Au1 Ba1 Mg2 Si1(100) surface (No. 107), d_slab = 9.1 Å by r²SCAN -> E_vac − EF 3.16 eV
Si3 V5(101) surface (No. 140), d_slab = 10.4 Å by HSEsol -> E_vac − EF 4.34 eV